{"compound": "Cl diffusion along the coincidence interface of Ir(111) with Si-terminated 3C-SiC(111)", "system": "matched at 4:3 surface cells, rotated by 30°, SiC strained by 1.9% and 1.9%", "method": "r2SCAN", "remark": "this method missed its lab check; an idealized interface", "energy change on segregation from the lowest-energy site in bulk Ir (negative if energetically favourable) [eV]": -2.38}